DFT results

r2SCAN-D4//ωB97X-D3(BJ) gives the gas-phase dissociative electron attachment e⁻ + YH(OMe)2 → Y(OMe)2⁻ + H (remark: not checked against measurements) a thermochemical threshold energy at 0 K of 2.18 eV. ωB97M-V//r2SCAN+rVV10 predicts that the reaction N-H* + N-AlCl2* → (N)2AlCl* + HCl (later ligand exchange; following N-H* + AlCl3 → N-AlCl2* + HCl; the grafted Al is bonded to one N and two NH2 of the surface) on AlN(10-10) with full NH2 coverage of the surface Al sites and full H coverage of the surface N sites (one per site) (0.93 nm² supercell) (remark: not checked against measurements; may be largely strain; other bonds change too) has a reaction energy (to the separated products) of 3.19 eV, a reaction energy (to the adsorbed products, before desorption) of 1.66 eV and a desorption energy of the gaseous product of 1.53 eV. r²SCAN predicts that an As dopant on a Ge site adjacent to a N dopant on an O site in rutile germanium(IV) oxide (charge state 0) (remark: such values missed their lab check) has an initial-state O 1s binding-energy shift from the perfect crystal (one atom 2.0 Å from the defect's centre) of 0.16 eV, an initial-state O 1s binding-energy shift from the perfect crystal (mean over 2 atoms 2.1 Å from the defect's centre) of 0.26 eV, an initial-state Ge 2p binding-energy shift from the perfect crystal (one atom 2.2 Å from the defect's centre) of -0.31 eV, an initial-state O 1s binding-energy shift from the perfect crystal (one atom 2.2 Å from the defect's centre) of 0.42 eV, an initial-state Ge 2p binding-energy shift from the perfect crystal (one atom 2.5 Å from the defect's centre) of -0.35 eV and an initial-state O 1s binding-energy shift from the perfect crystal (one atom 2.8 Å from the defect's centre) of 0.45 eV. r2SCAN-D4//ωB97X-D3(BJ) gives gaseous IrHF⁻ (triplet, anion of: fluorohydridoiridium) (remark: the singlet is spin-contaminated, so the true gap is probably about twice this) an electronic energy of the singlet relative to the triplet of 0.48 eV. DD-RSH-CAM predicts that B on O's site in HfZrO4 [P21] (an ordered alloy, on the 2a site with 2 Zr + 1 Hf + 1 O neighbours at a mean 2.21 Å) has a transition level above valence band (+1/-1) of 4.81 eV, a transition level below conduction band (+1/-1) of 1.93 eV, a transition level above valence band (-1/-3) of 5.26 eV and a transition level below conduction band (-1/-3) of 1.48 eV. ωB97M-V/SMD//B3LYP-D4 gives the aqueous cleavage of the Si-N bond of Si(SiH3)(NH2)2-NHSiH3 (a cluster model of silicon-rich nitride) by water (helped by H3PO4) (3 additional explicit water molecules, 1 M etchant, associative mechanism, second alternative to the lowest pathway found) (remark: this method missed its lab check; ωB97M-V's Si-N barriers are far below those from measured etch rates) a Gibbs energy barrier at 25 °C (largest rise from the reactants or any minimum reached first) of 66.0 kJ/mol. r²SCAN gives wurtzite GaN doped with 8.33% B on the cation sites ((0001) film, +2% biaxial strain, one Ga44B4N48 SQS) (remark: not checked against measurements) an electromechanical coupling kt² of 1.9 %. RPBE on rescaled r2SCAN geometries predicts that a free-standing 1.15 nm thick (111) film of Al [Fm-3m] (5 atomic layers, 300 K, current along [10-1]) (remark: not checked against measurements) has a ballistic conductance per width (Fermi level shifted by -0.2 eV) of 20.2 G₀/nm, a ballistic conductance per width (Fermi level shifted by -0.1 eV) of 20.3 G₀/nm, a ballistic conductance per width (Fermi level shifted by +0.1 eV) of 20.3 G₀/nm and a ballistic conductance per width (Fermi level shifted by +0.2 eV) of 20.4 G₀/nm. r²SCAN predicts that P on O's site in monoclinic HfO2 [P21/c] (in its lowest form at each charge) (remark: not checked against measurements) has a relaxation volume (charge +1, Fermi level at the valence band top) of 7.1 Å³, a relaxation volume (charge +1, Fermi level at the conduction band bottom) of 7.9 Å³, a slope of the formation energy with tensile biaxial strain in the (001) plane (charge +1, Fermi level at the valence band top) of -256 meV/% and a slope of the formation energy with tensile strain under uniaxial stress along [100] (charge +1, Fermi level at the valence band top) of -45 meV/%. HSE predicts that a substitutional N atom adjacent to a substitutional Pt atom in elemental silicon (charge 0, spin 1/2, about C1 symmetry, nucleus: Si with 3 Si at 2.35 to 2.36 Å and 1 Pt at 2.37 Å, 2.37 Å from the atom with the most spin) (remark: this charge is never the stable one) has a net spin on the atom (in its Voronoi cell) of 0.187 electrons, a net s spin on the atom (in its PAW sphere) of 0.017 electrons and a net p spin on the atom (in its PAW sphere) of 0.063 electrons. LDA on rescaled PBEsol geometries gives the cubic ruthenium monoaluminide (430) surface [Pm-3m] (unreconstructed, vicinal to (110), second most stable step-edge termination (PBEsol, mid-range chemical potentials), lowest-coordinated atom 8-fold Ru, deficit of 0.5 Al atoms per period relative to bulk plus terraces) (remark: not checked against measurements) a work function of 4.88 eV. r²SCAN gives an extra Ga atom in amorphous Ta4N5 (relaxed from the largest voids, mean over sites) (remark: not checked against measurements; a learned potential made the glass; the glass settled further at some sites) a solution energy (against bulk Ga) of 1.26 eV. a collision-limit estimate on r2SCAN-D4//PBE0-D3(BJ) gives the gas-phase reaction MgCl(NEtMe) → MgCl + NEtMe (remark: not checked against measurements) a log10 of an upper bound on the high-pressure rate constant in s⁻¹ (200 °C) of -10.4, a log10 of an upper bound on the high-pressure rate constant in s⁻¹ (300 °C) of -5.4 and a log10 of an upper bound on the high-pressure rate constant in s⁻¹ (400 °C) of -1.9. HSE06 ΔSCF predicts that an O atom (bonded to 2 Al at 1.69 to 1.72 Å with an angle of 122°; 3.7 Å into the amorphous Al2O3 from the interface) in a stack of Al2O3/As-terminated GaAs(001) (remark: atoms' shifts narrowly missed their lab check; one small model of the interface) has a core-level O 1s binding-energy shift (relative to the mean line inside the amorphous Al2O3) of -1.76 eV. HSE06//r2SCAN+rVV10 predicts that β-Si3N4(0001) with 6.0 NH2 and 6.0 NH per nm², after replacing 6.0 NH2 per nm² by Br (1.50 nm² supercell) has a shift of the vacuum level from the unmodified surface (against the potential deep in the slab) of 2.25 eV. spin-polarized r2SCAN+rVV10 on geometries relaxed without spin gives tetragonal-phase (P4mm) BaTiO3(001) with SrO-terminated SrRuO3(001) top and bottom contacts shorted together (ferroelectric thickness 13 cation layers, TiO2 terminal planes, cubic perovskite SrRuO3 contacts strained to match the film, ideally abrupt interfaces, one domain) (remark: the same calculation in HSE06 missed its lab check) an electron barrier (interface that the polarization points away from) of 0.96 eV, an electron barrier (interface that the polarization points toward) of 0.40 eV, a hole barrier (interface that the polarization points away from) of 1.24 eV and a hole barrier (interface that the polarization points toward) of 1.79 eV.